L12 NiPt3 in Pm-3m by r2SCAN meta-GGA => enthalpy of formation -0.1 eV/atom
WCo3 in P-6m2 by r2SCAN, with independent particles => film extinction coefficient at 193 nm 2.23, thin-film refractive index (n) at λ = 193 nm 1.27, thickness needed to block 193 nm light to OD 3 49 nm